Computed values

| Crystal | Space group | Functional | Mean Bader basin volume V_Bader of Cl [Å³] |
|---|---|---|---|
| C8H10Br2Cl4N6O2Pd | P-1 | r2SCAN+rVV10 | 29.6 |